First-principles data

Within LDA, Hf0.5Zr0.5O2 (polar orthorhombic Pca2₁) doped with Y on 6.25% of the cation sublattice and charge-balanced by vacancies on 1.56% of O sites (uniform switching through the tetragonal structure, (001) film, ε_biax = -3%, one quasirandom Hf15Zr15Y2O63 cell) (remark: not checked against measurements) is found to have a switching barrier of 35.8 meV per formula unit, an energy of the reversed state relative to the start, with the dopants left in place of 17.9 meV per formula unit and a spontaneous polarization (half the charge switched along c) of 57.5 μC/cm².
Within LDA, the tetragonal P42/nmc phase of Hf0.5Zr0.5O2 with 3.12% of the O sublattice left vacant without charge compensation (σ = 0, single SQS configuration, Hf16Zr16O62) (remark: the same calculation in r2SCAN+rVV10 missed its lab check) is found to have an energy relative to the polar Pca21 phase of 30.7 meV per formula unit.
PH3(ads) → PH2(ads) + H(ads) on NiSi(111) with mixed Ni/Si termination was studied in harmonic transition-state theory on RPBE//rev-vdW-DF2, where its log10 of the forward rate constant in s⁻¹ (200 °C) equals 9.0, its log10 of the forward rate constant in s⁻¹ (300 °C) equals 9.6, its log10 of the forward rate constant in s⁻¹ (400 °C) equals 10.0, its log10 of the backward rate constant in s⁻¹ (300 °C, per site at unit coverages) equals 2.2 and its log10 of the reaction probability per collision from the gas (300 °C) equals -4.2.
Within ωB97M(2)//PBE0-D3(BJ), gaseous BH3 (at 10 Pa with 100 Pa N2 as the bath gas) (remark: not checked against measurements) is found to have a log10 of the equilibrium fraction of formula units that are monomers (100 °C) of -6.2, a log10 of the equilibrium fraction of formula units that are monomers (200 °C) of -3.7, a log10 of the equilibrium fraction of formula units that are monomers (300 °C) of -2.1 and a log10 of the equilibrium fraction of formula units that are monomers (400 °C) of -1.0.
missing oxygen atom in amorphous In-Zn oxide with an In-to-Zn atomic ratio of 1:3 (N = 153 atoms, sample 5) was studied in HSE06 + transition-state theory with r2SCAN prefactors (remark: a learned potential made the glass; not checked against measurements), where its log10 of the defect's diffusivity in cm²/s (at 100 °C, Fermi level at the conduction band minimum, with trapping at charge 0) equals -16.1, its log10 of the defect's diffusivity in cm²/s (at 200 °C, Fermi level at the conduction band minimum, with trapping at charge 0) equals -12.8, its log10 of the defect's diffusivity in cm²/s (at 300 °C, Fermi level at the conduction band minimum, with trapping at charge 0) equals -10.6 and its log10 of the defect's diffusivity in cm²/s (at 400 °C, Fermi level at the conduction band minimum, with trapping at charge 0) equals -9.1.
Slip by 1/6[-1-12] on (111) in MgO [Fm-3m] was studied in LDA on r2SCAN geometries (remark: not checked against measurements), where its unstable stacking fault energy (relaxed only along the normal) equals 1641 mJ/m² and its fault energy after the whole slip (relaxed only along the normal) equals 1638 mJ/m².
Within PBEsol on HSE06 geometries, F_i–H_i in baddeleyite (ZrO2) (charge +1, spin 1/2, about C1 symmetry, nucleus: Zr with 7 O at 2.06 to 2.27 Å, 3.06 Å from the atom with the most spin) (remark: the isotropic part is numerically unsure by about 3 MHz; the isotropic part lacks core polarization) is found to have an isotropic ⁹¹Zr hyperfine coupling a of 1.56 MHz.
A C atom (in C9H24HfN3; bonded to 3 H and N; one of 3 alike) of the adsorbed product of the step O-H* + Hf(NEtMe)4 → O-Hf(NEtMe)3* + HNEtMe on hydroxylated α-Al2O3(0001) (15.3 bridging OH/nm²) (adsorption density 0.73 nm⁻²) was studied in r2SCAN ΔSCF on r2SCAN+rVV10 geometries (remark: not checked against measurements; the product may have lower forms), where its core-level C 1s binding-energy shift (relative to C bonded to 3 H and N in gaseous Hf(NEtMe)4) equals -1.46 eV, its initial-state part of the C 1s shift (relative to C bonded to 3 H and N in gaseous Hf(NEtMe)4) equals -0.69 eV and its final-state (screening) part of the C 1s shift (relative to C bonded to 3 H and N in gaseous Hf(NEtMe)4) equals -0.77 eV.